Computed values

| compound | symmetry | functional | remark | result |
|---|---|---|---|---|
| GeSe (001) on HfSe3 (001) | - | r²SCAN+rVV10 with HSE06 band edges | - | valence band step from HfSe3 to GeSe 0.824 eV; conduction band step from HfSe3 to GeSe 1.33 eV |
| Ta2B (101) grown on ZrC (100) | - | r²SCAN+rVV10 | - | work of separation 3.62 J m-2; minimum interfacial distance 2.08 angstrom; work function difference (Ta2B minus ZrC) -0.476 eV |
| ML WS2/TiN (100) | - | r²SCAN+rVV10 | - | Wad (unrelaxed) 0.620 J m-2; interlayer distance 2.99 angstrom; contact work function 2.89 eV; vacuum level shift on adding the 2D layer 1.09 eV |
| Ta2B (001) grown on c-BN (100) | - | r²SCAN+rVV10 | - | minimum interfacial distance 2.12 angstrom; interface dipole -1.31 eV |
| CsF (100) on BaZnO2 (01-12) | - | r²SCAN+rVV10 with HSE06 band edges | - | valence band step from BaZnO2 to CsF -2.68 eV; conduction band step from BaZnO2 to CsF 0.690 eV |
| MgBr2 (0001) on Bi2GeTe4 (0001) | - | r²SCAN+rVV10 with HSE06 band edges | - | valence band step from Bi2GeTe4 to MgBr2 -2.74 eV; conduction band step from Bi2GeTe4 to MgBr2 2.38 eV |
| F-43m GaAs(111)A on R-3m TlErS2(0001), fit 2 | - | r²SCAN+rVV10 with HSE06 band edges | 4f levels left out | valence band step from TlErS2 to GaAs -0.0712 eV; conduction band step from TlErS2 to GaAs -0.578 eV |
| AlMg2CuS4 | Pmn21, orthorhombic | r2SCAN meta-GGA | - | density 2.71 g/cm^3; energy above the convex hull of competing phases 26 meV/atom; cohesive energy 4.14 eV atom⁻¹ |